GdY$_2$SbO$_7$ (space group Cmcm) was studied in r2SCAN, where its sizes of spin moments (with spin-orbit coupling, Gd) equals 6.85 μB.